Compound  Symmetry  System  Method  Remark  Result
monolayer CdCl2 on monolayer SnSe2 (parallel, AbC AbC → AbC BcA sliding)  -  stacking listed bottom to top, anions in uppercase, layers strained to a common in-plane lattice constant  r2SCAN+rVV10  not checked against measurements  lattice constant 3.815 Å; biaxial strain of the SnSe2 layer -0.03 %; biaxial strain of the CdCl2 layer 0.06 %; change in the electrostatic potential step (vacuum above minus below) -19.9 mV; switchable 2D polarization (half the magnitude of the change in the vertical dipole per area) 0.088 pC/m; interlayer binding energy (in AbC AbC stacking) 12.82 meV/Å²
rutile germania  -  ruthenium substitutional on germanium, charge 0, spin 1, about D2h symmetry, nucleus: Ru with 6 O at 1.95 Å, part of the defect and with the most spin  r2SCAN on HSE06 geometries  not checked against measurements  quadrupole coupling eQVzz/h of ¹⁰¹Ru 204 MHz
molybdenum phosphide  P-6m2, No. 187  freestanding (11-20) thin film (t = 0.65 nm), 4-atomic-layer slab, ordered F adsorption on the top side at a coverage of 5.6 × 10¹⁴ atoms/cm², conduction along [1-100] at 300 K  RPBE on rescaled r2SCAN geometries  not checked against measurements; very sensitive to the Fermi level  ballistic conductance per width 1.34 G₀/nm; ballistic conductance per cross-sectional area 0.160 ×10¹⁵ S/m²; ratio to the bulk's ballistic conductance per area 0.268; ratio to the bulk's conductivity (at the same constant relaxation time) 0.0621; ratio to the clean film's ballistic conductance (along the same crystal direction) 0.442
amorphous SiO2 with 4.1 F per nm²  -  Hf atom (bonded to 4 F, and to 2 O of the surface) of intact adsorbed HfF4, coverage 0.69 per nm²  PBEsol ΔSCF on r2SCAN+rVV10 geometries  not checked against measurements; one small patch, and a learned potential made the glass; the surface is metastable, as it has a lower form; less sure for a transition metal in a compound  core-level Hf 4f7/2 binding-energy shift (relative to Hf bonded to 4 F in gaseous HfF4) -1.38 eV
transition state 3 for the F⁻-mediated scission of the Si–Ge bond in Si(GeH3)(OH)2–GeH3 (model cluster for SiGe) in water  -  4 further explicit waters, etchant at 1 mol/L, associative path; at this point: H transfer  B3LYP-D4/C-PCM  -  Si-Ge distance (bond to the leaving group) 4.124 Å; magnitude of the imaginary frequency 1360 cm-1
amorphous Ga-Zn oxide (Ga:Zn = 2:1)  -  O atom (bonded to 2 Ga and 1 Zn; 2.60 Å from the defect) at an O vacancy (charge 0; the missing O was bonded to 2 Ga and 1 Zn; nearest metals Ga at 1.2 Å, Ga at 1.5 Å, Zn at 2.7 Å, Ga at 3.5 Å and Zn at 3.6 Å)  HSE06 on r2SCAN geometries  such values missed their lab check; a learned potential made the glass; includes a lasting rearrangement of the glass  quadrupole coupling C_Q of ¹⁷O 5.44 MHz
SiO2 on (001)-oriented Si0.75Ge0.25 strained to match the silicon lattice  -  Si atom (bonded to 3 Si at 2.35 to 2.41 Å and 1 Ge at 2.58 Å; 3.6 Å from the defect's centre; 7.7 Å into the Si0.75Ge0.25 from the interface) at a Ge vacancy (charge 0; 7.7 Å into the Si0.75Ge0.25 from the interface) in a stack  HSE06 hybrid DFT  one small model of the interface; the alloy is an ordered stand-in  intrinsic-atomic-orbital (IAO) charge of Si (ground state) 0.02 e
clean W(110)  -  C atom (bonded to 3 C and Ru) of intact adsorbed (2,4-dimethylpentadienyl)(ethylcyclopentadienyl)ruthenium, surface coverage 0.88 nm⁻²  r2SCAN ΔSCF on r2SCAN+rVV10 geometries  its lab check passed, but had no case like this; partly dissociated, with a bond stretched by over 18%; a charge-transfer final state, so the main line may lie higher  core-level C 1s binding energy (from the Fermi level, calibrated to one measured line) 284.85 eV
wurtzite aluminum nitride  -  pair made of a missing nitrogen atom and a scandium substitutional on aluminum, charge -1, spin 1, about Cs symmetry, nucleus: Al with 4 N at 1.89 to 1.90 Å, 4.84 Å from the atom with the most spin  PBEsol on HSE06 geometries  the isotropic part lacks core polarization  isotropic ²⁷Al hyperfine coupling a 7.88 MHz; axial ²⁷Al hyperfine coupling b (A∥ = a + 2b) 0.65 MHz
titanium carbide  Fm-3m, No. 225  tin substitutional on titanium, rich limits from the elemental reference phases or the onset of spontaneous vacancy formation, neglecting secondary compound phases  optB86b-vdW on r2SCAN geometries  not checked against measurements  solution energy (Ti-rich, Sn from bulk Sn) 5.55 eV; solution energy (C-rich, Sn from bulk Sn) 4.69 eV
copper dialuminide  I4/mcm, No. 140  Ni randomly substituted for Cu, Cu-site fraction 19%, overall site fraction 6.2/100  DFT (PBEsol)  -  typical distance from Ni to the nearest Ni 4.22 Å; typical distance from Ni to the nearest Cu 2.40 Å; typical distance from Ni to the nearest Al 2.48 Å; typical distance from Cu to the nearest Cu 2.39 Å; typical distance from Cu to the nearest Al 2.54 Å; typical distance from Al to the nearest Al 2.71 Å
FE Hf0.5Zr0.5O2(111) (Pca2_1) between (111)-oriented rhodium plates with no voltage across them  -  6 cation planes thick, ordered alloy, fcc Rh strained to fit the film, abrupt single-domain model, polarization counted from cubic fluorite, with 1/2 O removed and 1/2 F added for each outermost cation at its top interface, polarized toward the top interface  RPBE on r2SCAN+rVV10 geometries  the same calculation in HSE06 missed its lab check  electron barrier (interface that the polarization points away from) 1.82 eV; electron barrier (interface that the polarization points toward) 1.79 eV; hole barrier (interface that the polarization points away from) 2.29 eV; hole barrier (interface that the polarization points toward) 2.32 eV